Calculated properties

formula  symmetry  system  method  remark  result
N on O's site near the interface of SiO2 on the polar faces of GaN  -  5.8 Å into the amorphous SiO2 from interface 1, the Ga face, (0001), of GaN against SiO2, at a site bonded to 2 Si  HSE  one site in one model; this method missed its lab check  E_T,vert(0→-1) − E_V(GaN) 3.72 eV; structural relaxation energy after vertical charging, q = 0 to q = -1 1.07 eV; E_T,vert(-1→0) − E_V(GaN) 1.39 eV; structural relaxation energy after vertical charging, q = -1 to q = 0 1.26 eV; configuration coordinate displacement ΔQ for the 0/-1 transition 2.5 amu^½ Å
α-Al₂O₃  R3̄c  complex of Zn incorporated on the Al sublattice and Zn incorporated on the Al sublattice, most favourable atomic arrangement for each defect charge  HSE  not checked against measurements  relaxation volume in charge state 0 10.2 Å³
3-layer InSe with AbbA BccB CbbC stacking  -  registry given bottom first, anions in caps  optB86b-vdW  not checked against measurements; sensitive to the choice of valence shells  E_b per interface 18.68 meV/Å^2
Si₀.₅Ge₀.₅(100) 2×1 with a single F bonded to each dimer atom  -  etch step F2(g) → F (on a further Ge) + F (on a further Si), with the surface's Si-Ge and Ge-F parted, and Ge-F formed (the first reaction of F2 near the Si-Si back bond of (*Si)SiF3; once the site has reacted with 2 F2), near the site: one Si atom starts bonded to Si at 2.34, Si at 2.36, Si at 2.38, Ge at 2.40 Å, 1.22 nm² cell  RPBE//r2SCAN+rVV10  not checked against measurements; one random arrangement of the alloy  adsorption energy before reaction (negative if bound) 0.19 eV; product energy with respect to the separated reactants -4.95 eV